Computed values

Formula & Space group & System & Theory & Remark & Result \\
\hline
rhombohedral intermetallic Ag$_{3}$Zn$_{2}$Al$_{6}$ & R$\bar{3}$m, No. 166 & point defect $\mathrm{Sn_{Al}}$ (next to 9 Al and 3 Zn), 1 in 24 & r2SCAN & - & D(E) averaged from about 0.4 eV below to about 0.4 eV above E$_{F}$ 0.312 states/eV per atom \\
orthorhombic intermetallic Ti$_{2}$PtAl$_{3}$ & Imma, No. 74 & - & r2SCAN & - & D(E) averaged from about 0.4 eV below to about 0.4 eV above E$_{F}$ 0.571 states/eV per atom \\
Mo12PtGe3 & Pmmm & Sn substituting for Ge (site 2 of 2), 1 in 6 & r2SCAN & - & D(E) averaged from about 0.4 eV below to about 0.4 eV above E$_{F}$ 0.513 states/eV per atom \\
tetragonal titanium palladium silicide Ti$_{2}$PdSi$_{2}$ & P4/mbm, No. 127 & neutral point defect $\mathrm{V_{Si}}$, 30-atom cell & HSE06 & - & D(E) averaged from about 0.4 eV below to about 0.4 eV above E$_{F}$ 0.431 states/eV per atom \\
cubic intermetallic ScZrRuFe & F$\bar{4}$3m, No. 216 & point defect $\mathrm{Hf_{Zr}}$, 1 in 8 & PBEsol & doubtful & D(E) averaged from about 0.4 eV below to about 0.4 eV above E$_{F}$ 0.980 states/eV per atom \\
Mo7CrN8 & P3m1 & In substituting for Mo (site 3 of 3), 1 in 14 & LDA & - & D(E) averaged from about 0.4 eV below to about 0.4 eV above E$_{F}$ 0.479 states/eV per atom; total spin magnetic moment of the cell 0.001 μ_B; largest on-site spin moment 0.000 μ_B \\
orthorhombic intermetallic PdAu$_{5}$Cu$_{8}$ & Cmmm, No. 65 & - & PBEsol & doubtful: it relaxed to a cell whose proportions differ from the given one's by over 8% & D(E) averaged from about 0.4 eV below to about 0.4 eV above E$_{F}$ 0.293 states/eV per atom; ΔE$_{mix}$ vs. I4/mmm Au$_{3}$Cu$_{4}$ and I4/mmm Pd$_{3}$Cu$_{4}$ -8.405 meV/atom \\
rhombohedral La$_{2}$AsSe & R$\bar{3}$m, No. 166 & neutral point defect $\mathrm{La_{i}}$, 28-atom cell & r2SCAN & - & D(E) averaged from about 0.4 eV below to about 0.4 eV above E$_{F}$ 0.501 states/eV per atom \\
trigonal hafnium tantalum niobium nitride Hf$_{3}$Ta$_{2}$NbN$_{6}$ & P3m1, No. 156 & point defect $\mathrm{O_{N}}$ (site 4 of 6), 1 in 24 & r2SCAN & - & D(E) averaged from about 0.4 eV below to about 0.4 eV above E$_{F}$ 0.281 states/eV per atom \\
rhombohedral intermetallic Ta$_{2}$CoAl$_{3}$ & R$\bar{3}$m, No. 166 & point defect $\mathrm{Ti_{Ta}}$, 1 in 8 & vdW-DF3-opt2 & - & D(E) averaged from about 0.4 eV below to about 0.4 eV above E$_{F}$ 0.810 states/eV per atom \\
monoclinic intermetallic Ti$_{4}$MoAl$_{3}$ & Cm, No. 8 & neutral point defect $\mathrm{Ti_{Al}}$ (next to 3 Al, 2 Mo and 7 Ti), 32-atom cell & r2SCAN+D3(BJ)-ATM & - & D(E) averaged from about 0.4 eV below to about 0.4 eV above E$_{F}$ 0.816 states/eV per atom \\
orthorhombic intermetallic La$_{2}$ScIr$_{4}$Ga$_{3}$ & C222, No. 21 & point defect $\mathrm{Ba_{La}}$, 1 in 6 & r2SCAN+SOC & - & D(E) averaged from about 0.4 eV below to about 0.4 eV above E$_{F}$ 0.514 states/eV per atom \\
tetragonal intermetallic Ta$_{2}$Pd & P4/nmm, No. 129 & - & r2SCAN+SOC & - & D(E) averaged from about 0.4 eV below to about 0.4 eV above E$_{F}$ 0.767 states/eV per atom \\
trigonal titanium vanadium aluminum carbide Ti$_{3}$VAl$_{2}$C$_{2}$ & P$\bar{3}$m1, No. 164 & - & PBEsol & - & D(E) averaged from about 0.4 eV below to about 0.4 eV above E$_{F}$ 0.451 states/eV per atom \\
D019 Fe3Ga & P63/mmc & Pt substituting for Fe, 8.33% Pt & r2SCAN & - & D(E) averaged from about 0.4 eV below to about 0.4 eV above E$_{F}$ 0.572 states/eV per atom; spin polarisation of the electronic states near the Fermi level -41.76 %; total spin magnetic moment of the cell 28.29 μ_B; largest on-site spin moment 2.792 μ_B \\
tetragonal intermetallic LaAuGa$_{2}$Al$_{4}$ & P4/mmm, No. 123 & - & PBEsol & - & D(E) averaged from about 0.4 eV below to about 0.4 eV above E$_{F}$ 0.264 states/eV per atom \\